{"formula": "a vacancy of Zr in free-standing monolayer 1T-ZrS2", "xc": "dielectric-dependent range-separated hybrid r²SCAN", "lowest-energy charge state for a mid-gap Fermi level [e]": 0.00, "stable charge state, max. [e]": 2, "q_min (stable charge states) [e]": -2}
{"formula": "adjacent S vacancies in the same plane of free-standing monolayer 1T-HfS₂", "xc": "dielectric-dependent range-separated hybrid r²SCAN", "remark": "a further charge may be stable", "lowest-energy charge state for a mid-gap Fermi level [e]": 2, "stable charge state, max. [e]": 2, "q_min (stable charge states) [e]": 0.00}
{"formula": "S_Se in free-standing monolayer 1T-SnSe₂", "xc": "r²SCAN+rVV10", "lowest-energy charge state for a mid-gap Fermi level [e]": 0.00}
{"formula": "chromium ad-atom on a free-standing single sheet of hexagonal BN", "xc": "rev-vdW-DF2", "remark": "a further charge may be stable", "lowest-energy charge state for a mid-gap Fermi level [e]": 0.00}
{"formula": "Hf-doped 2H-WSe₂ monolayer (free-standing) with Hf replacing W and a neighbouring adsorbed H atom", "xc": "hybrid DFT (HSE06)", "lowest-energy charge state for a mid-gap Fermi level [e]": -1, "stable charge state, max. [e]": 0.00, "q_min (stable charge states) [e]": -1}
{"formula": "S-substitutional Fe in freestanding ML 2H-WS₂", "xc": "r²SCAN+rVV10", "lowest-energy charge state for a mid-gap Fermi level [e]": 0.00}
{"formula": "single Ge atom adsorbed on free-standing puckered GeS monolayer", "xc": "hybrid DFT (HSE06)", "lowest-energy charge state for a mid-gap Fermi level [e]": 0.00, "stable charge state, max. [e]": 2, "q_min (stable charge states) [e]": -1}
{"formula": "single Pt adatom on a freestanding 1T-PtSe₂ monolayer", "xc": "rev-vdW-DF2", "lowest-energy charge state for a mid-gap Fermi level [e]": 0.00}
{"formula": "free-standing GaSe monolayer with an Se adatom", "xc": "hybrid DFT (HSE06)", "lowest-energy charge state for a mid-gap Fermi level [e]": 0.00, "stable charge state, max. [e]": 1, "q_min (stable charge states) [e]": -1}
{"formula": "a vacancy of S beside a vacancy of S across the layer in free-standing monolayer 2H-MoS2", "xc": "r²SCAN+rVV10", "lowest-energy charge state for a mid-gap Fermi level [e]": 0.00}
{"formula": "free-standing InSe monolayer with an Y adatom", "xc": "dielectric-dependent range-separated hybrid r²SCAN", "remark": "a further charge may be stable", "lowest-energy charge state for a mid-gap Fermi level [e]": 1, "stable charge state, max. [e]": 2, "q_min (stable charge states) [e]": -1}
{"formula": "single K adatom on a freestanding 1T-PtS₂ monolayer", "xc": "rev-vdW-DF2", "lowest-energy charge state for a mid-gap Fermi level [e]": 1}
{"formula": "Mo-substitutional Os in freestanding ML 2H-MoSe₂", "xc": "hybrid DFT (HSE06)", "remark": "a charge is only barely stable", "lowest-energy charge state for a mid-gap Fermi level [e]": 0.00, "stable charge state, max. [e]": 2, "q_min (stable charge states) [e]": -1}
{"formula": "Co on Pd's site in free-standing monolayer PdSe2 (pentagonal)", "xc": "rev-vdW-DF2", "lowest-energy charge state for a mid-gap Fermi level [e]": 0.00}
{"formula": "single Au atom adsorbed on free-standing puckered GeSe monolayer", "xc": "rev-vdW-DF2", "lowest-energy charge state for a mid-gap Fermi level [e]": -1}
{"formula": "adsorbed Au atom on suspended single-layer penta-PdS₂", "xc": "r²SCAN+rVV10", "lowest-energy charge state for a mid-gap Fermi level [e]": 0.00}